With r2SCAN, we obtain for an In atom (bonded to 6 O; 2.73 Å from the defect) at an O vacancy holding two H (charge +2; as one H on metal and a hydroxyl; the missing O was bonded to 2 In, 1 Ga and 1 Zn; nearest metals In at 2.0 Å, In at 2.2 Å, Ga at 2.2 Å, Zn at 2.9 Å and Ga at 3.4 Å) in In-Ga-Zn oxide (amorphous, 3:1:2 metal atomic ratio) (remark: not checked against measurements; a learned potential made the glass; without the cell's charged background, about 0.2 eV higher per unit of positive charge; with the core hole its sign may differ) an initial-state contribution to the In 1s binding energy shift from the average over In atoms in the defect-free film of -0.32 eV and an In 1s binding energy shift in the initial-state approximation, relative to the same atom without the defect of 0.33 eV. Calculations on the reaction Y* + 3 F* + PMe3(g) → Y vacancy + YF3(PMe3)(g) at a top Y atom (originally bonded to 8 F) on (010) YF3 surface (cell area 1.66 nm²) with RPBE//r2SCAN+rVV10 (remark: not checked against measurements) yield a net reaction energy per atom removed of 2.55 eV. With r2SCAN ΔSCF on HSE06 geometries, we obtain for an N atom (bonded to 3 Si at 1.73 to 1.77 Å; 3.2 Å from the defect's centre; 5.2 Å into the amorphous Si3N4 from the interface) at a Si dangling bond (backed by three N) (charge -1; 5.4 Å into the amorphous Si3N4 from the interface) in a stack of SiO2/Si3N4 (model 2) (remark: atoms' shifts narrowly missed their lab check; one small model of the interface; the defect has rebonded away from its first site) a N 1s core-electron binding energy shift (ΔCEBE), zeroed at the interior average of the amorphous Si3N4 film without the defect of 0.16 eV. With dielectric-dependent r2SCAN hybrid on r2SCAN geometries, we obtain for the pure screw threading dislocation with b = [0001] in gallium nitride GaN (P6_3mc, No. 186) ([0001] Burgers vector, [0001] line, energetically preferred core among those found, dipole supercell, dipole separation 18 Å) (remark: the same calculation in HSE06 missed its lab check) a topmost filled level measured from the top of the bulk valence band, at a bulk gap of 3.7 eV of 1.11 eV and a LUMO energy above the bulk valence-band edge, with a bulk bandgap of 3.7 eV of 3.55 eV. Calculations on a peroxy linkage formed by self-trapped holes (charge state +2) in an amorphous oxide of Ga and Zn in the atomic ratio 5:1 (charge +2, as a peroxide ion, with O bonded to Ga at 1.92 Å, Ga at 2.15 Å, and O bonded to Zn at 1.91 Å, Zn at 2.16 Å) with r2SCAN (remark: a learned potential made the glass; the holes would rather be in the valence band) yield an internuclear separation of the bonded O–O pair of 1.513 Å, a highest harmonic vibrational frequency of the defect atoms (host fixed) of 812 1/cm and a mean Bader atomic charge QB of the specified O atoms of -0.71 e. Calculations on a substrate-free ZrO2 film with a thickness of 6 cation layers, cut parallel to the (001) plane of the polar Pca21 crystal (polar axis c, with 2 × (O added as a peroxide) on each face per 27 Å² cell, faces named by its polarization as cut) with HSE06 on r2SCAN+rVV10 geometries (remark: not checked against measurements) yield a parent bulk phase energy with the monoclinic (P21/c) bulk set to zero of 62.7 meV per cation. Calculations on an In atom (neighbours O at 2.05, 2.10, 2.14, 2.16 and 2.58 Å; nearest metal Zn at 3.07 Å; 2.85 Å from the defect) at an O vacancy holding two H (charge +1; as one H on metal and a hydroxyl; the missing O was bonded to 1 In, 1 Ga and 1 Zn; nearest metals Ga at 1.7 Å, Zn at 2.0 Å, Zn at 2.9 Å, In at 3.0 Å and In at 3.6 Å) in low-density non-crystalline InGaZnO4 (mass density 5.24 g/cm³) with LAK on r2SCAN geometries (remark: a learned potential made the glass) yield a local s spin magnetization inside the PAW sphere of 0.010 electrons, a p-orbital spin population in the atom's PAW sphere of 0.001 electrons and a d spin density integrated over the atom's PAW sphere of 0.000 electrons. With B2GP-PLYP-D3(BJ)//ωB97X-D3(BJ), we obtain for the gas-phase EI fragmentation RhClBr2 + e⁻ → [RhClBr]⁺ + Br + 2e⁻ (remark: not checked against measurements; a ground state's spin is unsure; spin-contaminated) a thermochemical reaction threshold ΔE(0 K) of 11.78 eV. With transition-state theory on HSE06-D3(BJ)//r2SCAN+rVV10 with a CCSD(T) cluster correction, we obtain for the reaction O-H* + Si2Cl6 → O-SiCl3* + SiHCl3 (first ligand exchange; SiCl3 = trichlorosilyl) on α-cristobalite SiO2(101) slab with 4.9 single Si–OH groups per square nanometer of surface (simulation cell of area 1.63 nm²) (remark: r2SCAN+rVV10 missed its lab check on barriers; a higher saddle may lie on the way) a log10 of the rate constant (s⁻¹) for reaction from the adsorbed state at 300 °C of -1.7 and a log10 of the rate constant (s⁻¹) for reaction from the adsorbed state at 400 °C of 0.3. With PBE0-D3(BJ)//ωB97X-D3(BJ), we obtain for the gas-phase dissociative electron attachment e⁻ + FeCp(SiH3)(CO) → FeCp(SiH3)⁻ + CO (remark: not checked against measurements) a thermochemical reaction threshold ΔE(0 K) of -0.09 eV. Calculations on the Si(SiH3)(OH)2-SiH3 + CH3CO3H reaction (aqueous Si-Si oxidation, cluster model of Si) (3 addl. explicit H2O, 1 M etchant, alt. path (not lowest found), stepwise oxidation) with ωB97M-V/C-PCM//B3LYP-D4 (remark: this method missed its lab check; rough, as a constrained structure stands in for a saddle) yield an activation free energy at 25 °C (largest rise from the reactants or any earlier minimum) of 93.1 kJ mol⁻¹. Calculations on a free-standing (001) film of 7 cation layers cut from polar orthorhombic (Pca21) HfO2 (polar axis c, bare, faces named by its polarization as cut) with r2SCAN+rVV10 (remark: not checked against measurements) yield a parent bulk phase energy with the monoclinic (P21/c) bulk set to zero of 44.8 meV per cation. Calculations on the undissociated screw dislocation in gallium phosphide GaP (F-43m, No. 216) (Burgers vector 1/2⟨110⟩, line along ⟨110⟩, core structure: shuffle set, in the middle of a six-membered ring, dipole array with cores 19 Å apart) with HSE06 on r2SCAN geometries (remark: not checked against measurements) yield an E_core + Eel per unit length of dislocation of 0.947 eV/Å. With ωB97M-V/C-PCM//B3LYP-D4, we obtain for the Si–Si bond-breaking reaction of NH2O⁻ with SiH3-SiH3, a cluster model for silicon, in water (3 further explicit waters, etchant at 1 mol/L) (remark: this method missed its lab check) a Gibbs free energy of the reactant complex relative to the separated reactants at 25 °C of 18.5 kJ mol⁻¹ and a Gibbs free energy of the product complex relative to the separated reactants at 25 °C of -83.7 kJ mol⁻¹. Calculations on the gas-phase dissociation SiCl(NMe2) → Si(NMe2) + Cl with ωB97M-V//ωB97X-D3(BJ) (remark: not checked against measurements) yield a BDE at 0 K of 4.61 eV. Calculations on the reaction Hf(NO3)4 → HfN3O10* + NO2* (in which further bonds part too) on bare TiSi2(001) in the C54 phase (10 Pa gas pressure, 1.57 nm² cell) with transition-state theory on r2SCAN+rVV10 (remark: this method missed its lab check on sticking probabilities; a lower, reacted state exists; a structure isn't fully relaxed; an upper limit; includes a rearrangement of the surface; no saddle was found; other bonds change too; the slab has a lower form) yield a base-10 logarithm of the per-site net rate in s⁻¹ at 150 °C, assuming no competing reactions of 4.1, a base-10 logarithm of the per-site net rate in s⁻¹ at 250 °C, assuming no competing reactions of 4.0, a base-10 logarithm of the per-site net rate in s⁻¹ at 350 °C, assuming no competing reactions of 4.0 and a base-10 logarithm of the per-site net rate in s⁻¹ at 450 °C, assuming no competing reactions of 4.0.